According to harmonic transition-state theory on optB88-vdW//rev-vdW-DF2, SiCl2F2(ads) → SiClF2(ads) + Cl(ads) on Si-terminated NbSi2(10-12) (remark: the same calculation in rev-vdW-DF2 missed its lab check on barriers) has a log10 of the forward rate constant in s⁻¹ (200 °C) of 7.4, a log10 of the forward rate constant in s⁻¹ (300 °C) of 8.2, a log10 of the forward rate constant in s⁻¹ (400 °C) of 8.8, a log10 of the backward rate constant in s⁻¹ (300 °C, per site at unit coverages) of 0.4 and a log10 of the reaction probability per collision from the gas (300 °C) of -4.5.
At the RPBE at r2SCAN's lattice level, a complex of a S-on-O substitution and a N-on-O substitution in quartz (SiO2) in P3221, trigonal (charge +1, C1 symmetry, local vibrational mode: the only one, in a phonon gap) (remark: its lab check passed, but had no case like this) shows a harmonic wavenumber of 924 cm-1.